formula; symmetry; system; functional; remark; result; experimental value
tetragonal FeSb₂O₆; P4₂/mnm, no. 136; -; r²SCAN; the magnetic order is undecided; magnetic moment per atom 0.46 μB per atom; -
rhombohedral Bi₄InSe₇; R-3m, no. 166; gap: own, wavelength: 193, period: 100, width: 30, height: 150; r2SCAN+rVV10, with independent particles; -; "n_film(193 nm) 0.93; film extinction coefficient at 193 nm 1.44"; -
orthorhombic Mg₃WN₄; Pmn2₁, no. 31; -; r²SCAN; -; κL along the highest-κ direction at 300 K (r2SCAN, BTE) 40.50 W/mK; -
h-yttrium indium oxide; -; -; r2SCAN with the gap of HSE06, with independent particles; -; "film extinction coefficient at 193 nm 0.38; n_film(193 nm) 2.09"; -
Bi4Si3O12; I-43d; -; r²SCAN; -; "ρ 6.74 g/cm3; E_compound − E_competing phases -24 meV/atom; E_coh 5.19 eV per atom"; density 6.6 g/cm³ (eulytite, 298 K)
monoclinic ordered Y₂Se₀.₅S₂.₅; C2/m, no. 12; -; r²SCAN; -; volume 26.4 Å³/atom; -
AuInS2; I-42d; (101) surface; r²SCAN; -; surface energy 0.13 J/m²; -
tetragonal CuCdF₄; I4/mcm, no. 140; -; r2SCAN+U; -; "maximum magnetic moment on an individual atom 0.79 μ_B; net magnetization 0.00 T; lowest energy among non-FM spin configurations, referenced to FM -1 meV per magnetic atom"; -
cubic yttrium oxide; -; -; r2SCAN with the gap of HSE06, with independent particles; -; "largest principal refractive index in the long-wavelength limit 1.89; single-oscillator energy E0 10.5 eV"; -
NbWSe4; P-6m2; -; rev-vdW-DF2; -; calculated band gap Eg 0.00 eV; -
Ga2SiTe; I-42d; -; G₀W₀@r2SCAN (with r2SCAN's spin-orbit coupling added); -; "calculated smallest direct gap from G0W0 with spin-orbit coupling 1.54 eV; calculated difference between the direct and fundamental band gaps (G0W0+SOC) 0.12 eV"; -
monoclinic Zr₂PtSi₂; C2/m, no. 12; -; r²SCAN; -; "average interband ε2 from 800 to 2500 nm 30.7; mean absorption cross section per unit volume of a small sphere in water at wavelengths from 700 to 1350 nm 4.9 μm² per μm³; mean absorption cross section per unit volume of a small sphere in water at wavelengths from 400 to 700 nm 13.4 μm² per μm³"; -